DFT results

Compound  Symmetry  Case  lab value  Functional  Calculated VBM–CBM gap [eV]
WMo₅(100) surface  C2/m  11.5 Å thick film  -  DFT-r2SCAN  0.00
rock-salt YN(001) surface  -  7.3 Å thick film  bulk YN (Fm-3m): band gap = 1.5 eV  DFT (LDA)  0.26